| compound | space group | theory | DOS at the Fermi level (SOC included) [per eV per atom] |
|---|---|---|---|
| orthorhombic AuCuY2 | Amm2, #38 | r2SCAN meta-GGA | 0.74 |